* CsCaHClF [Pmmm, #47]: DFT-LDA (remark: doubtful: it includes the strain energy of another functional's geometry) excess enthalpy over a mechanical mixture of P4/mmm CsCaHF2 and P4/mmm CsCaHCl2 52.14 meV atom⁻¹